Within DD-r2SCANH with spin-orbit coupling, orthorhombic SrSnO3 in Pnma is found to have an energy by which the lowest direct gap exceeds the band gap with the DD-r2SCANH functional of 0.04 eV.
Within DFT-r2SCAN, Pd19Tl5 in P4/mmm is found to have an average volume per atom of 16.3 Å^3/atom.
La3AlC(2 1 1) in Imma was studied in DFT-r2SCAN, where its surface energy σ equals 0.84 J/m^2.
Within r2SCAN+rVV10, PtRuP8F24(0001) in R3m is found to have a surface energy σ of 0.14 J/m^2.
Within DFT-r2SCAN, Ti3Au3C2 in R-3m is found to have a total magnetic moment per atom of 0.00 μB per atom.
Within DFT-r2SCAN, Zr3TaC4 in C2/m is found to have an average volume per atom of 12.5 Å^3/atom.
Ge2TeSe3 in C2 was studied in r2SCAN+rVV10, where its ΔHf equals -0.22 eV atom⁻¹.
Ca7CuV4O12 in P3m1 was studied in DFT-HSE06, where its average volume per atom equals 12.1 Å^3/atom.
TaWTcC2N(10-11) in P3m1 was studied in DFT-r2SCAN, where its surface energy σ equals 3.04 J/m^2.
LiMgCd4Zn5InS12 in P2/m was studied in r2SCAN+rVV10, where its ΔHf equals -0.95 eV atom⁻¹.
GaSnBi2 in I-42d was studied in r2SCAN+rVV10, where its crystal density equals 6.85 g/cm^3, its energy relative to the most stable decomposition products equals 172 meV per atom, its cohesive energy Ec equals 2.73 eV atom⁻¹ and its D(EF) equals 0.53 per eV per atom.
Within DFT-r2SCAN, arsenopyrite-type RuSbS(0 1 0) is found to have an ionization potential (IP) of 4.82 eV.